Computed values

ordered InSe$_{0.5}$S$_{0.5}$ (P$\bar{3}$m1), nanosheet, 2-layer / r²SCAN+D3(BJ) / electron affinity (EA) 4.4 eV
BiSbSeTe$_{2}$, nanosheet / PBE+D3(BJ) / electron affinity (EA) 3.7 eV
silver diphosphide (AgP$_{2}$) (P2$_{1}$/c), (001) surface plane, 10.9 Å thick film / PBE+D3 / electron affinity (EA) 5.1 eV
(11$\bar{2}$0)-oriented 3R-copper gallium oxide surface, 4.5 Å thick film / optB88-vdW / electron affinity (EA) 4.4 eV
(010)-oriented ordered Ge$_{0.5}$Si$_{0.5}$O$_{2}$ surface (Pc), 10.2 Å thick film / DFT (PBEsol) / electron affinity (EA) 4.4 eV
(100)-oriented RbO surface (Immm), 10.4 Å thick film / HSE06@PBE / electron affinity (EA) 0.9 eV
(001)-oriented Sc$_{2}$AlN$_{3}$ surface (I4/mmm), 19.5 Å thick film / DFT (PBE) / electron affinity (EA) 3.0 eV
ZnSiPAs (Cc), (010) surface, 7.7 Å film / AM05 / electron affinity (EA) 4.4 eV
zinc-blende GaN (F-43m), (110) surface, 8.0 Å film / DFT (PBE) / electron affinity (EA) 4.2 eV [measured: GaN (P63mc): electron affinity = 4.1 eV (n-type)]
gamma-gallium(II) selenide, nanosheet, 2-layer / rev-vdW-DF2 / electron affinity (EA) 4.3 eV [measured: GaSe (phase not stated): electron affinity = 3.35 eV]
R-Nb2O5 (C2/m), (110) surface, 3.7 Å film / DFT (PBE) / electron affinity (EA) 4.1 eV [measured: Nb2O5 (phase not stated): electron affinity = 4.33 eV]
MoS2, sheet / DFT (LDA) / electron affinity (EA) 4.3 eV